Computed values

transition-state theory on rev-vdW-DF2//r2SCAN+rVV10 (no better than guessing on published processes) run on uncovered Ru(0001) compared with a SiOCH surrogate, methylated amorphous SiO2 carrying 2.8 Si-bound CH3 and 1.4 OH per nm², initial uptake of tetrakis(dimethylamido)titanium with no inhibitor, partial pressure of the precursor: 10 Pa (remark: this method missed its lab check on sticking probabilities; first steps on ideal surfaces, not a film's selectivity; one patch of a glass that a learned potential made; the slab may have a lower form; this approach missed its lab check on selectivity; uptake on Ru(0001) may be too high; uptake on SiOCH may be too high) finished: log10 of the uptake rate on Ru(0001) over that on SiOCH (150 °C) = 0.0, log10 of the uptake rate on Ru(0001) over that on SiOCH (250 °C) = 0.0, log10 of the uptake rate on Ru(0001) over that on SiOCH (350 °C) = 0.0